With GGA-PBE, we obtain for the scandium vanadium nitride Sc2VN3 [P-3m1, No. 164] a calculated band gap of 0.00 eV.
Calculations on Cu2NF [P-4m2, No. 115] with revPBE yield a density of states within about 0.2 eV of the Fermi level of 0.340 states/eV per atom, a mean Fermi velocity of 3.333 10⁵ m/s, a shear modulus (Hill average) of 12.33 GPa, a Young's modulus (Hill average) of 35.36 GPa, an elastic constant C11 of 128.1 GPa and an elastic constant C12 of 44.33 GPa.
Calculations on ZrCo6Ge3Si3 [P-6m2, No. 187] with AM05 (remark: doubtful: it includes the strain energy of another functional's geometry) yield an energy of formation of -0.60 eV per atom.
With PET-OMat-S (machine-learned potential), we obtain for the manganese cobalt tin antimonide Mn2Co4SnSb [R-3m, No. 166] a lowest optical phonon at the zone centre (negative if imaginary) of 105.0 cm⁻¹.
With r²SCAN, we obtain for intermetallic Nb3Mo3PtAl [R3, No. 146] (-2% [0001] uniaxial strain) a density of states within about 0.2 eV of the Fermi level of 1.112 states/eV per atom.
Calculations on the lithium hafnium tungsten oxide Li2HfWO6 [R3, No. 146] with GGA-PBE yield a calculated band gap of 3.07 eV.
With EAM (force field), we obtain for ZrGa2-type TiAl2 (-1% [010] uniaxial strain) an energy relative to the unstrained cell of 0.580 meV/atom and a uniaxial stress, positive in tension of -1.115 GPa.
With r²SCAN, we obtain for Co5Pd3Si2Ge2 [Pmm2, No. 25] (remark: doubtful: it includes the strain energy of another functional's geometry) an energy of formation of -0.18 eV per atom.
With GGA-PBEsol, we obtain for the magnesium cobalt oxide MgCoO2 [R-3m, No. 166] a density of states within about 0.2 eV of the Fermi level of 0.676 states/eV per atom, a mean Fermi velocity of 1.279 10⁵ m/s, a spin polarisation near the Fermi level of -100 % and a largest spin moment on one atom of 2.557 μB.
With LDA, we obtain for Au2CdGeO4 [P-3m1] (on the lattice of Ag2CdGeO4) a density of states within about 0.2 eV of the Fermi level of 0.482 states/eV per atom.
Calculations on YLuSi2O7 [C2, No. 5] with r²SCAN yield a volume of 12.8 Å³ per atom.
With r²SCAN, we obtain for PbSi4CGe4 [Imm2, No. 44] ((001) plane strained biaxially by +2%) a longest distance from C to its first shell of neighbours of 2.103 Å and a strain normal to the (001) plane of -1.755 %.